First-principles data

- MgZr2Au in P4mm, #99: MS-B86bl formation energy from the elements -0.37 eV atom⁻¹
- Bi2InS4Cl in C2/m, #12: MACE-MPA-0+D3(BJ) (machine-learned potential) formation energy from the elements -0.72 eV atom⁻¹
- Hg2Zn3S4Se in R3m, #160: DFT-LDA formation energy from the elements -0.59 eV atom⁻¹
- NaS3 in Imm2, #44: r2SCAN meta-GGA formation energy from the elements -0.54 eV atom⁻¹
- Tl2HSBr in P4mm, #99: PET-OMat-S (machine-learned potential) formation energy from the elements -0.53 eV atom⁻¹
- Sr2AgO4 in I4/mmm, #139: HSE06 hybrid DFT formation energy from the elements -1.46 eV atom⁻¹
- TiNbCu3Al in Amm2: HSE06 hybrid DFT formation energy from the elements -0.02 eV atom⁻¹
- Hg4SSe3 in R3m, #160: MACE-MPA-0 (machine-learned potential) formation energy from the elements -0.19 eV atom⁻¹
- CsAuO2 in C2/m: optB86b-vdW formation energy from the elements -0.86 eV atom⁻¹
- Ti2B in R3m, #160: SCAN (remark: doubtful: it includes the strain energy of another functional's geometry) formation energy from the elements -0.51 eV atom⁻¹
- La2NiAs2 in I4/mmm: MACE-MPA-0 (machine-learned potential) formation energy from the elements -1.02 eV atom⁻¹
- Rb2AuBr3Cl in Amm2, #38: N12 formation energy from the elements -1.08 eV atom⁻¹
- SrAg3Ga in I4mm, #107: HSE06 hybrid DFT formation energy from the elements -0.21 eV atom⁻¹
- MgLa2Zn in P4/mmm, #123: r2SCAN meta-GGA formation energy from the elements -0.23 eV atom⁻¹
- Lu2TeS in R-3m, #166: optB88-vdW formation energy from the elements -1.59 eV atom⁻¹
- TaNbRu4Ir2 in I4/mmm, #139: r2SCAN meta-GGA formation energy from the elements -0.39 eV atom⁻¹